Computed values

- Ga3AlN2P2 [Pm]: r2SCAN onset of the high-absorption region (α ≥ 10/μm) 2.835 eV, optical reflectance for 589 nm light 26.43 %, index of refraction at 589 nm 3.110, index of refraction at 193 nm 2.272, optical extinction coefficient at a wavelength of 193 nm 2.522
- MnFe5In4 [P4/mmm]: LDA enthalpy of formation 0.25 eV atom⁻¹
- Zr3TaPt4Pd8 [I4/mmm]: PET-OMat-S (machine-learned potential) lowest zone-centre optic mode frequency (negative when imaginary) 86.93 cm^-1
- Na4WO5 [I4]: r2SCAN average volume per atom 12.4 A^3/atom